First-principles data

## MnTmGe in P6̄2m
r2SCAN results
formation enthalpy: -0.7 eV/atom

## MnNi₂Te₃ in P2₁/m
r2SCAN results
bulk elastic modulus: 21 GPa